Within r²SCAN on r²SCAN+rVV10 geometries, a free-standing (10-10) film of 6 cation layers cut from wurtzite (P63mc) ZnO (2×1 cell, with 2 H2O taken up on each face per 34 Å² cell) (remark: not checked against measurements; sensitive to the arrangement of H) is found to have an absolute value of the vacuum-level discontinuity across the film of 0.00 eV.

a freestanding (110)-oriented monoclinic HfO2 (P21/c) thin film with a thickness of 8 cation layers (with 1 × (O replaced by NH) on each face per 38 Å² cell) was studied in r²SCAN+rVV10 (remark: not checked against measurements; sensitive to the arrangement of H), where its absolute value of the vacuum-level discontinuity across the film equals 0.00 eV and its ionisation potential shift relative to the clean slab (measured from the bulk valence band maximum, averaged over the two faces) equals -0.28 eV.

Within r²SCAN+rVV10, a free-standing (101) slab of tetragonal (P42/nmc) Hf0.5Zr0.5O2 with 8 cation layers (indexed on a 3.6 × 3.6 × 5.2 Å cell, Hf and Zr in alternate planes, with 4 H2O taken up on each face per 45 Å² cell) (remark: not checked against measurements; sensitive to the arrangement of H) is found to have an absolute value of the vacuum-level discontinuity across the film of 0.02 eV and an ionisation potential shift relative to the clean slab (measured from the bulk valence band maximum, averaged over the two faces) of -1.82 eV.

Within r²SCAN+rVV10, a freestanding (100)-oriented monoclinic ZrO2 (P21/c) thin film with a thickness of 6 cation layers (with 4 H2O taken up on each face per 28 Å² cell) (remark: not checked against measurements; some molecules are loosely bound and turn easily; sensitive to the arrangement of H) is found to have an absolute value of the vacuum-level discontinuity across the film of 0.09 eV and an ionisation potential shift relative to the clean slab (measured from the bulk valence band maximum, averaged over the two faces) of -0.06 eV.

Within PBEsol on r²SCAN+rVV10 geometries, an unsupported 6-cation-layer slab model of the (0001) surface of α-Ga2O3 (corundum, R-3c) (indexed on a 5.0 × 5.0 × 13.4 Å cell, with 1 HF taken up on each face per 22 Å² cell) (remark: not checked against measurements; sensitive to the arrangement of H) is found to have an absolute value of the vacuum-level discontinuity across the film of 0.00 eV.

Within r²SCAN+rVV10, an isolated TiO2(112) slab of 6 cation layers cleaved from bulk anatase (I41/amd) (with 1 HF taken up on each face per 29 Å² cell) (remark: not checked against measurements; sensitive to the arrangement of H) is found to have an absolute value of the vacuum-level discontinuity across the film of 0.01 eV and an ionisation potential shift relative to the clean slab (measured from the bulk valence band maximum, averaged over the two faces) of 0.11 eV.

an unsupported ultrathin film of rutile-phase GeO2 (P42/mnm) consisting of 4 cation planes parallel to (110) (2×1 cell, with 2 × (O replaced by NH) on each face per 36 Å² cell) was studied in r²SCAN on r²SCAN+rVV10 geometries (remark: not checked against measurements; sensitive to the arrangement of H), where its absolute value of the vacuum-level discontinuity across the film equals 0.01 eV.

a free-standing (11-20) film of 6 cation layers cut from α (corundum, R-3c) Al2O3 (indexed on a 4.8 × 4.8 × 13.0 Å cell, with 2 HF taken up on each face per 36 Å² cell) was studied in LDA on r²SCAN+rVV10 geometries (remark: not checked against measurements; sensitive to the arrangement of H), where its absolute value of the vacuum-level discontinuity across the film equals 0.00 eV.

a freestanding (11-20)-oriented film of wurtzite AlN (P63mc, 10 cation layers thick) (with 3 HF taken up on each face per 27 Å² cell) was studied in PBEsol on r²SCAN+rVV10 geometries (remark: not checked against measurements; sensitive to the arrangement of H), where its absolute value of the vacuum-level discontinuity across the film equals 0.01 eV.

the 8-cation-layer free-standing (100) slab of NaCl-type MgO (Fm-3m) (2×2 cell, with 1 NH3 taken up on each face per 35 Å² cell) was studied in r²SCAN+rVV10 (remark: not checked against measurements; sensitive to the arrangement of H), where its absolute value of the vacuum-level discontinuity across the film equals 0.00 eV and its ionisation potential shift relative to the clean slab (measured from the bulk valence band maximum, averaged over the two faces) equals -1.50 eV.